Ca2MgO3 [P-3m1], (11-20) surface, 8.1 Å film / r2SCAN+D3(BJ) / surface energy σ 1.91 J m⁻²
Au2GaLaSn(100) slab [P4/nmm], 4.5 Å film / MS1 (remark: doubtful: it includes the strain energy of another functional's geometry) / surface energy σ 0.94 J m⁻²
Pd4PtRh(001) slab [C2/m], 8.4 Å film / PBEsol / surface energy σ 1.95 J m⁻²
Ga2PdY2(010) slab [C2/m], 8.6 Å film / r2SCAN+SOC (remark: doubtful: it includes the strain energy of another functional's geometry) / surface energy σ 1.44 J m⁻²